DFT results

Calculations on Cu5 O8 V2 (space group P-1, No. 2) with r2SCAN+U (remark: the magnetic order is undecided) yield a net moment of 0.07 μB/atom.

With an independent-particle absorption spectrum (r2SCAN+U, shifted to HSE06's gap), we obtain for La1 Mo1 O3 (space group Pnma, No. 62) (gap: HSE06, wavelength: 589, thickness: 500) a calculated height of the onset of absorption above the band gap of 0.30 eV, a refractive index at 589 nm of 2.44 and a birefringence at 589 nm of 0.049.

With r2SCAN meta-GGA, we obtain for Be2 S4 Si1 (space group I-42m, No. 121) a calculated least direct gap of 3.29 eV.

Calculations on Cu4 Re6 S8 Te3 (space group R-3c, No. 167) with r2SCAN meta-GGA yield a density of 7.11 g/cm³, an energy above competing phases of 13 meV/atom and a cohesive energy of 4.76 eV/atom.

With r2SCAN+DMFT at 600 K with J = 1.2 eV and a fixed double counting, we obtain for Heusler Co2TaSn (j: 1.2, double counting: fixed, bands: r2scan, kelvin: 600) a resistivity's change with a tenth of the assumed scattering rate of 43 % and a paramagnet's electronic thermal conductivity at 600 K by DMFT of 10.1 W/(m K).

With HSE06 hybrid DFT, we obtain for K3WN3 (space group Cmcm) a calculated least direct gap of 2.58 eV.

Calculations on Mn1 Sn4 (space group Im-3m, No. 229) with r2SCAN meta-GGA yield a shear modulus of 30 GPa and a Young's modulus of 75 GPa.

Calculations on F1 O15 Sn8 (space group Pmm2, No. 25) (spin-unpolarized) with r2SCAN meta-GGA yield a density of 6.71 g/cm³, a cohesive energy of 4.71 eV/atom and a states at Fermi level of 0.043 per eV per atom.

Calculations on Li5HfTa6O12F3 (space group P-6c2) with r2SCAN meta-GGA yield a volume of 11.0 Å³/atom.

Calculations on the (211) surface of W2Re4B3 (space group Ima2) with r2SCAN+rVV10 yield a surface energy of 3.41 J/m2.

With PBEsol, with HSE06's band energies, we obtain for WSeS (space group P-3m1) (carriers: holes) an acoustic phonons' share of the holes' resistance, to the nearest 5% of 40 % and a holes' density-of-states mass on HSE06's bands of 0.67 mₑ.

With r2SCAN meta-GGA, we obtain for Pd9 Sb3 Sr2 (1 1 -2) (space group C2/c, No. 15) a surface energy of 1.01 J/m2.